{"compound": "atomic Cl on the Al-terminated θ-CuAl2(001) surface", "system": "1.4 Cl/nm², most stable site", "method": "rev-vdW-DF2", "imaginary vibrational frequency of Cl in the fixed host (lowest of three modes) [cm⁻¹]": 49, "vibrational wavenumber of Cl in the frozen host (intermediate mode of three) [cm⁻¹]": 59, "highest of the three Cl normal-mode frequencies in a rigid host [cm⁻¹]": 281}